Computed values

Crystal	Space group	System	Method	Theoretical minimum direct energy gap [eV]
Zn6SSe5	P3m1, trigonal	-	r2SCAN	1.938
Li2InGaSe4	I-4, tetragonal	-	SCAN+rVV10	2.342
K3Sc3Se2STe3	Cm, monoclinic	+0.8% strain applied along the [100] axis	TASK	2.121
BiSbTe3	P2/m, monoclinic	-	HSE06+D3(BJ)	0.377
tungsten tetrachloride oxide (WOCl4)	I4, tetragonal	-	HSE06	2.997
In2Al2P3Sb	R3m	-	HSE06	1.177
Sb4Se4BrCl3	P3m1	-2.4% uniaxial strain along [1-100]	evGW@r²SCAN	1.661
Ba4SbICl4	Cm, monoclinic	-	TPSSh	2.289
RbNa2AgO2	Pnnm	-	r²SCAN0	4.160
FrAu2CuSe2	C2/m, monoclinic	in the FrAu2CuS2 lattice	r²SCAN+D3(BJ)	1.858
zinc-blende beryllium monosulfide	-	-	DD-RSH-CAM	7.456
PbBi2S4	R-3m, rhombohedral	-	M05	2.273
In2Ga3BP6	Pmm2, orthorhombic	-	BEEF-vdW	0.578
SrCoO6Br	P312, trigonal	-	mTASK	2.341
GaCl3	P-1	at 1.5 GPa	evGW@r²SCAN	7.525
Pb4SSe2Te	P4mm	-	M11	4.713